Calculated properties

Task: estimate the PBE0-D3(BJ)//ωB97X-D3(BJ) result for the gas-phase dissociation TeCl(OiPr) → TeCl + OiPr (remark: not checked against measurements).
Answer: bond dissociation energy at 0 K 2.19 eV

Q: What does PBE0-D3(BJ)//ωB97X-D3(BJ) give for the dissociation of SnF3(OH) into SnF2(OH) and F in the gas phase (remark: not checked against measurements)?
A: The bond dissociation energy at 0 K is 4.45 eV.

Task: estimate the ωB97M-V//ωB97X-D3(BJ) result for cleavage of the GeCl3–OAc bond in gas-phase GeCl3(OAc) (remark: not checked against measurements).
Answer: bond dissociation energy at 0 K 3.80 eV

Q: What does B2GP-PLYP-D3(BJ)//ωB97X-D3(BJ) give for the gas-phase dissociation GeH2Et → GeHEt + H (remark: not checked against measurements)?
A: The bond dissociation energy at 0 K is 2.35 eV.

Task: estimate the r2SCAN-D4//ωB97X-D3(BJ) result for the gas-phase dissociation MeN=CH2 → H2CN + CH3 (parent molecule: N-methylmethanimine) (remark: not checked against measurements).
Answer: bond dissociation energy at 0 K 2.75 eV

Task: estimate the B2GP-PLYP-D3(BJ)//ωB97X-D3(BJ) result for the gas-phase dissociation InCl3(NCMe) → InCl2(NCMe) + Cl (NCMe: acetonitrile) (remark: not checked against measurements).
Answer: bond dissociation energy at 0 K 3.95 eV

Task: estimate the B2GP-PLYP-D3(BJ)//ωB97X-D3(BJ) result for the gas-phase dissociation Mo(EtCp)(CO) → Mo(EtCp) + CO (remark: not checked against measurements; spin-contaminated).
Answer: bond dissociation energy at 0 K 2.64 eV

Task: estimate the B2GP-PLYP-D3(BJ)//ωB97X-D3(BJ) result for cleavage of the LaCl2–NCO bond in gas-phase LaCl2(NCO) (remark: not checked against measurements).
Answer: bond dissociation energy at 0 K 5.30 eV

Task: estimate the r2SCAN-D4//ωB97X-D3(BJ) result for the dissociation of ZrI3 into ZrI2 and I in the gas phase (remark: not checked against measurements).
Answer: bond dissociation energy at 0 K 3.74 eV

Task: estimate the CCSD(T)//ωB97X-D3(BJ) result for the gas-phase dissociation Hf(vinyl)Cl3 → Hf(vinyl)Cl2 + Cl (remark: not checked against measurements).
Answer: bond dissociation energy at 0 K 5.24 eV

Task: estimate the B2GP-PLYP-D3(BJ)//ωB97X-D3(BJ) result for the gas-phase dissociation TaF2(NH2) → TaF2 + NH2 (remark: not checked against measurements; a ground state's spin is unsure).
Answer: bond dissociation energy at 0 K 4.57 eV

Task: estimate the PBE0-D3(BJ)//ωB97X-D3(BJ) result for the gas-phase dissociation Nb(SiH3)Cl4 → NbCl4 + SiH3 (remark: not checked against measurements).
Answer: bond dissociation energy at 0 K 1.38 eV

Task: estimate the PBE0-D3(BJ)//ωB97X-D3(BJ) result for the gas-phase dissociation CH2Cl2 → CHCl2 + H (remark: not checked against measurements).
Answer: bond dissociation energy at 0 K 3.87 eV

Task: estimate the CCSD(T)//ωB97X-D3(BJ) result for cleavage of the SiCl2–AsH3 bond in gas-phase SiCl2(AsH3) (remark: not checked against measurements).
Answer: bond dissociation energy at 0 K 0.13 eV

Task: estimate the B2GP-PLYP-D3(BJ)//ωB97X-D3(BJ) result for the gas-phase dissociation InMe2(NH2) → InMe2 + NH2 (remark: not checked against measurements).
Answer: bond dissociation energy at 0 K 3.25 eV

Q: What does CCSD(T)//ωB97X-D3(BJ) give for the gas-phase dissociation BMe(PH3) → B(PH3) + CH3 (remark: not checked against measurements; a ground state's spin is unsure)?
A: The bond dissociation energy at 0 K is 3.52 eV.